{"compound": "winstanleyite (TiTe3O8)", "method": "DFT-r2SCAN", "electron band mass [m_e]": 2.30}
{"compound": "GaW2Si3", "space_group": "P4mm, no. 99", "method": "DFT-r2SCAN", "mean ε2 over 800–2500 nm (interband only, no Drude term)": 13}